Simulation summary

[rev-vdW-DF2] CH3 adsorbed on Al-terminated Al3Ta(110) precovered with 8.6 Cl per nm², 1.4 nm² surface supercell (remark: this method missed its lab check on clean surfaces; the surface itself rearranges; the layer rearranges into a lower form than its reference; may include a further rebuilding of the surface): adsorption energy (negative if bound) = -1.21 eV, change in adsorption energy from the clean surface (positive if weaker) = 0.92 eV
[HSE] one F atom replacing one O atom in amorphous In-Zn oxide (In:Zn atomic ratio 5:1), mean of the values at the individual sites (remark: a learned potential made the glass; not checked against measurements; the sites that gave a value needn't be typical; some of the neutral vacancies are shallow in r2SCAN, and may ionise in a larger cell): Fermi level, counted upwards from the conduction band minimum, at which the ion takes two electrons and parts into a neutral O vacancy and a distant ion (charge +1) = 1.13 eV
[r2SCAN+rVV10] hydroxylated α-Al2O3(0001), with 15.3 bridging OH per nm², band of the rock of CH3 bonded to Si (the 2nd highest in wavenumber of 3 such; 2 modes per cell) at the reacting site before the step O-SiMe3* + ZnEt2 → O-ZnEt* + SiMe3Et (earlier: SiMe3(NMe2) binds at O-H and loses NMe2 as HNMe2), 1.4 nm² cell: share of the named motion in the band = 57 %
[DD-PBE0 on HSE06 geometries] monoclinic HfO2 (P21/c), pair made of hafnium-site lutetium and hafnium-site yttrium, charge -1, spin 1/2, about C1 symmetry, nucleus: Y with 7 O at 2.17 to 2.34 Å, part of the defect, 2.34 Å from the atom with the most spin (remark: this charge is never the stable one): net spin on the atom (in its Voronoi cell) = -0.005 electrons